Simulation summary

formula; space group; case; theory; remark; result
In₂B₅N₇; Cm; silicon on the boron site (Si_B) (site 4 of 5), on 1 of 15 sublattice sites; PBEsol; doubtful; "total magnetic moment per cell 0.185 μB; highest spin magnetic moment among all atomic sites 0.019 μB"
Ta2O3; R-3; -; SevenNet-l3i5+D3(BJ) (machine-learned potential); -; ΔH_f -2.4 eV atom⁻¹
PtPdCu2; Fm-3m; -; r2SCAN; -; "average DOS within approximately ±0.2 eV of the Fermi level 1.139 states/eV per atom; mean magnitude of the group velocity on the Fermi surface 2.137 10⁵ m/s"
MnAl; Pm-3m; As substituting for Mn, 1 in 16; BEEF-vdW; -; "average DOS within approximately ±0.4 eV of the Fermi level 0.861 states/eV per atom; degree of spin polarisation around E_F -57.69 %; total magnetic moment per cell 27.04 μB; highest spin magnetic moment among all atomic sites 2.340 μB"